First-principles data

crystal, system, functional, remark, "pre-modification mean ICOHP of the back bonds to Zn that survive, at surface O that becomes bonded to 1 added H [eV]", "⟨ICOHP⟩ of intact O–Zn backbonds, after modification, surface O with 1 added H [eV]"
"initially bare wurtzite ZnO(10-10), after adsorbing 6.0 H per nm²", 1.34 nm² cell, r2SCAN+rVV10, from a provisional projection, -2.56, -1.57